- Sn<sub>2</sub>Ge<sub>4</sub>SiC [Fmm2]: vdW-DF2 D(E) averaged from about 0.2 eV below to about 0.2 eV above E<sub>F</sub> 0.103 states/eV per atom
- BaRu<sub>2</sub>GeAs [I4mm]: HISS D(E) averaged from about 0.2 eV below to about 0.2 eV above E<sub>F</sub> 0.297 states/eV per atom
- GaAl<sub>2</sub>Ge [R3m]: LDA (VWN) D(E) averaged from about 0.2 eV below to about 0.2 eV above E<sub>F</sub> 0.280 states/eV per atom, mean Fermi speed 9.949 10⁵ m/s
- Ti<sub>6</sub>PtSn<sub>2</sub> [P-62m]: HSEsol D(E) averaged from about 0.2 eV below to about 0.2 eV above E<sub>F</sub> 0.591 states/eV per atom